First-principles data

r2SCAN+rVV10//rev-vdW-DF2 gives the reaction Mo(PhMe)2(g) + 7 N2H4(g) → Mo(s) + 14 HCN(g) + 15 H2(g) (remark: this method missed its lab check, putting depositions too far uphill) an electronic reaction energy of 18.77 eV, a reaction free energy with each gas at 1 bar (200 °C) of 0.26 eV, a reaction free energy with each gas at 1 bar (300 °C) of -2.72 eV and a reaction free energy with each gas at 1 bar (400 °C) of -5.75 eV.